YPt2Ge in P63/mmc / PET-OMat-S (machine-learned potential) / formation energy from the elements: -0.98 eV atom⁻¹
AgInSTe in R3m / LDA (remark: doubtful: it includes the strain energy of another functional's geometry) / formation energy from the elements: -0.19 eV atom⁻¹
V₂SnSb in Pmmm, m/n superlattice, m = 1, n = 1 / LDA (remark: doubtful: it includes the strain energy of another functional's geometry) / formation energy from the elements: -0.13 eV atom⁻¹
Hf₂Zr₂C in P4mm, m/n superlattice, m = 2, n = 2 / GGA-PBEsol / formation energy from the elements: -0.28 eV atom⁻¹
TiCoB₃ in Cmcm / GGA-PBEsol / formation energy from the elements: -0.84 eV atom⁻¹
Ta3Sb in Pm-3n / MS-B86bl (remark: doubtful: it includes the strain energy of another functional's geometry) / formation energy from the elements: -0.16 eV atom⁻¹
VPdPt4 in C2/m / MACE-MPA-0 (machine-learned potential) / formation energy from the elements: -0.31 eV atom⁻¹
ordered Ba₀.₅Sr₀.₅O₂ in P-1, m/n superlattice, m = 2, n = 2 / r²SCAN / formation energy from the elements: -2.13 eV atom⁻¹
BaMg2Sb2 in I4/mmm / r²SCAN / formation energy from the elements: -0.92 eV atom⁻¹
Pt₂B in P4/mmm / r2SCAN-L (remark: doubtful: it includes the strain energy of another functional's geometry) / formation energy from the elements: -0.03 eV atom⁻¹
MgCo₂Zn₃SnSi in P3m1, m/n superlattice, m = 2, n = 2 / GGA-PBEsol / formation energy from the elements: -0.12 eV atom⁻¹
CaTlSeBr in R3m / rev-vdW-DF2 / formation energy from the elements: -1.54 eV atom⁻¹